First-principles data

Crystal  Symmetry  Case  Theory  Remark  Result
Ta3W4N7 (tantalum tungsten nitride)  P-6m2  -  GGA-PBEsol  -  bulk modulus 386 GPa
ruthenium(III) iodide (RuI3)  -  Ru-site Co in a sheet, site fraction 1/8  HSE12  doubtful: the cell isn't fully relaxed  calculated widest gap near the Fermi level 1.821 eV; calculated gap between filled and empty levels 1.821 eV; net spin moment of the cell 5 μB; largest spin moment on one atom 0.879 μB
Mg2Ag5Cu intermetallic  Pbam  Mg-site Au, site fraction 1/8  r2SCAN+SOC  -  density of states within about 0.4 eV of the Fermi level 0.269 states/eV per atom
V4Mn7NiGa4 intermetallic  P-43m  -  GGA-PBEsol  doubtful  energy of formation -0.29 eV per atom
Sc4C2SSe  Amm2  -  GGA-PBEsol  -  density of states within about 0.4 eV of the Fermi level 0.120 states/eV per atom
Pb7S2Te5  P-1  Sb substituting for Pb (next to 6 Te), 1 in 14  PET-OMAD-S (machine-learned potential)  -  substitution energy 0.77 eV
MgAg2Zn intermetallic  Fm-3m  (110) slab, 11.3 Å slab  r2SCAN meta-GGA  -  density of states within about 0.2 eV of the Fermi level 0.363 states/eV per atom
IrB3 (iridium boride)  P-6m2  (11-20) slab, 8.7 Å slab  GGA-PBEsol  -  work function 5.52 eV
TiPd2Sn intermetallic  -  (100)-oriented film, thickness ≈ 8 Å, indexed as {110} in the underlying tetragonal cell, Ni substituted for the outermost Pd  HSE06 hybrid DFT  -  net moment 0.33 μB per atom
Sc2FeAg intermetallic  P4/mmm  (110) slab, 4.4 Å slab  WC  doubtful  density of states within about 0.2 eV of the Fermi level 1.379 states/eV per atom
Mg3Pb5S8 (magnesium lead sulfide)  Amm2  Mg-site Be (site 1 of 2), site fraction 1/6  LAK  doubtful: it includes the strain energy of another functional's geometry  substitution energy 1.48 eV
RaCrS2 (radium chromium sulfide)  -  (001)-oriented film, thickness ≈ 9 Å, indices referred to the ordered cell  HSEsol  -  net moment 1.00 μB per atom
Hf6CuZn5 intermetallic  Immm  -  HSE03  -  density of states within about 0.4 eV of the Fermi level 0.505 states/eV per atom
Ge9C(100) surface  Imm2  5.8 Å slab  PET-MAD-S 1.6 (machine-learned potential)  -  surface energy 1.07 J/m²
strontium phosphide (Sr3P2)  P-3m1  neutral missing Sr atom (12-fold site), 30-atom host supercell, P-rich regime  WC  doubtful: it includes the strain energy of another functional's geometry  defect formation energy 0.91 eV
CaAl2S2Se2  Cccm  neutral missing S atom, 56-atom supercell, referenced to the pure elements  DFT-LDA  doubtful: it includes the strain energy of another functional's geometry  defect formation energy 3.64 eV
In2Al3P5  C2  (100) surface, 4.4 Å film  r2SCAN meta-GGA  -  surface energy 1.38 J/m²
Rb2LiRhBr6  P-3m1  (11-20) surface, 7.3 Å film  HSE06 hybrid DFT  -  electron affinity 3.61 eV
TiNbSi4 (titanium niobium silicide)  C2/m  (110) slab, 10.2 Å slab  rVV10  -  work function 3.82 eV
Ti2Au  I4/mmm  (001) surface, 5.6 Å film  GGA-PBEsol  -  surface energy 2.89 J/m²
CaIn6Ga intermetallic  P4/mmm  -  r2SCAN+D4  -  density of states within about 0.4 eV of the Fermi level 0.416 states/eV per atom
SnPbTi2O6  I4mm  -  GW (G0W0@HSE06)  -  median energy of the optical transitions 7.835 eV
MgPt4Pd4 intermetallic  I4/mmm  neutral Pt antisite on the Pd site, 27-atom supercell, referenced to the pure elements  PET-OMAD-S (machine-learned potential)  -  defect formation energy -0.04 eV
A15 triniobium aluminide  Pm-3n  Al-site Ag, site fraction 1/8  r2SCAN meta-GGA  -  substitution energy 1.48 eV